GGA-PBEsol gives polar orthorhombic HfO2 (space group Pca2_1) with 3.12% of the cations replaced by Sc and 1.56% of the anions replaced by H (σ = 0, Hf31ScO63H SQS (one configuration), lowest path found for P reversal of 32 f.u., no constraint on the path) (remark: not checked against measurements) a barrier height for polarization switching of 58.4 meV per formula unit.